Simulation summary

amorphous Ga-Zn mixed oxide with a molar Ga-to-Zn ratio of 5:1, O atom (neighbours Ga at 1.85 Å (which has 4 O), Ga at 1.93 Å (5 O), Ga at 1.98 Å (5 O)), sample 1, generated by quenching, no defect introduced, smeared by 1 eV, energy axis anchored to the peak position measured for ZnO
functional: r²SCAN with half a core hole
remark: such values missed their lab check; a learned potential made the glass
O K-edge absorption onset at a cross section of 0.25 Mb: 532.60 eV
normalized first moment of the O K-edge XAS spectrum over 528–548 eV: 539.48 eV
O K-edge XANES peak energy (peak 1 of 3): 535.1 eV
O K-edge NEXAFS peak energy (2nd peak out of 3): 537.4 eV
position of the 3rd of 3 oxygen K-edge X-ray absorption peaks: 543.5 eV

InP (F-43m, cubic), primary knock-on indium atom, [0.27 -0.77 1] knock-on in a 144-atom cell at 0 K, 4-fold coordinated by P, launched 48° from the vector to a bonded neighbour, initial line of flight passing 1.0 Å from the In atom 4.0 Å ahead
functional: r²SCAN molecular dynamics
remark: not checked against measurements
threshold displacement energy for any permanent damage: 15.0 eV
TDE for Frenkel pair production (PKA or any other atom): 15.0 eV

the reaction Ru(CH2CHCHCH2)(PhEt)* → Ru(PhEt)* + CH2CHCHCH2* on Ru(0001) precovered with 7.5 NH per nm², 1.59 nm² cell, PhEt: ethylbenzene
functional: r²SCAN+rVV10//rev-vdW-DF2
remark: the same calculation in rev-vdW-DF2 missed its lab check on clean surfaces' barriers; the layer has a lower arrangement that the search missed; the barrier may be far too high, as the path may not begin at the reactant's lowest pose; a lower path may have been missed; only an estimate, as no saddle converged
TS energy vs. gas-phase reactant: -0.04 eV

amorphous SiO2 terminated with free OH groups at 1.4 per nm², etch step (*O)Si(OH)3 + H2O(g) + H2O(g) → *OH + H2O(g) + Si(OH)4(g) (H2O breaking the last Si-O back bond, with a second H2O as the proton's relay; once the site has reacted with 2 H2O), initial d(Si-O) = 1.62, 1.62, 1.63, 1.64 Å at the reacting Si, 1.64 Å bond broken, cell area 1.45 nm²
functional: RPBE//r²SCAN+rVV10
remark: r2SCAN+rVV10 missed its lab check on barriers; a higher saddle may lie on the way; one patch of a glass that a learned potential made; one site of one small amorphous model; the surface is metastable, as it has a lower form
E(TS) − E(adsorbed reactants): 1.11 eV
barrier height relative to the separated reactants: 0.79 eV
reverse barrier height measured from the adsorbed product state: 0.86 eV
overall reaction barrier, taken as the greatest climb from any state to a later one on the energy profile including desorption: 1.11 eV